Calculated properties

Task: estimate the PBEsol result for a sheet of TaS2.
Answer: mean NN distance 2.460 angstrom, z$_{max}$ − z$_{min}$ of the atomic positions 3.116 angstrom, a-axis length 3.297 angstrom and average of the 6 shortest interatomic distances from the Ta site 2.460 angstrom